Formula & Space group & Case & Method & Remark & Result \\
\hline
NbAl3 & #139 & brittle cleavage parallel to the (101) crystallographic plane, D0_22, non-planar stepped separation, surface cell a = 5.07 Å, b = 7.42 Å, γ = 73° & r2SCAN+rVV10 on r2SCAN geometries & not checked against measurements; r2SCAN probably overstates the clean faces' magnetism & relaxed work of separation W_sep for the lowest-energy structure found with r2SCAN (both surfaces combined) 4.56 J/m^2 \\
Cu & #225 & (111) cleavage through a layer of substitutional In on Cu sites, In areal density 6.03 nm⁻², i.e. 1 per 3 in-plane primitive cells, uncharged cell, interlayer spacing 2.06 Å at the cut & PBEsol on rescaled r2SCAN geometries & not checked against measurements & relaxed work of separation W_sep (both surfaces combined) 2.10 J/m^2 \\
Ru & P63/mmc & cleavage through a sheet of Te on Ru sites in the (0001) plane, 3.95 Te per nm² or 1 per 4 primitive cells of the plane, neutral cell, cut between atomic planes 2.13 Å apart & PBEsol on rescaled r2SCAN geometries & not checked against measurements & relaxed work of separation W_sep (both surfaces combined) 4.35 J/m^2 \\
AlSb & F-43m & cleavage on the (100) plane, cut between atomic planes 1.54 Å apart, with Al outermost on one side and Sb on the other & PBEsol on rescaled r2SCAN geometries & not checked against measurements; the clean faces are a reconstruction, which may need heat to form; may depend on the slab's thickness & relaxed W_sep (1×1 cell, total for the two surfaces) 2.48 J/m^2 \\